Task: estimate the HSE06 result for tetragonal Mg-In-Al compound Mg<sub>6</sub>InAl in P4/mmm (remark: doubtful: it includes the strain energy of another functional's geometry).
Answer: formation energy per atom -0.05 eV/atom